Simulation summary

Task: estimate the r2SCAN+rVV10 result for Ge(100)-(2×1):H (one H on each dimer atom) after adsorbing 1.6 HCl per nm² (simulation cell with a 1.28 nm² cross-section parallel to the surface) (remark: a rebuilt layer, which a real surface needn't reach; from a provisional projection).
Answer: mean H-Ge ICOHP (added H bonded to 1 Ge) -5.95 eV and mean H-Ge bond order ICOBI (added H bonded to 1 Ge) 0.94